DFT results

## the gas-phase reaction ZnEt2(PMe3) → ZnEt2 + PMe3
PBE0-D3(BJ) results
reactant Zn-P distance to the leaving group: 2.696 angstrom
total Wiberg-Mayer bond order to the leaving ligand: 0.12
relaxed force constant of the bond that breaks: 17 N/m
Bader fragment charge of the leaving ligand before dissociation: 0.12 e
vertical bond dissociation energy, electronic energy only: 61 kJ mol⁻¹